First-principles data

Ir7SbSi10 (space group P1, No. 1) (well-separated dopants) was studied in SCAN+rVV10 (remark: doubtful: the cells may differ in a second way, such as a distortion that only some of them made, so their differences needn't come from the stated change), where its density of states within about 0.4 eV of the Fermi level equals 0.227 states/eV per atom.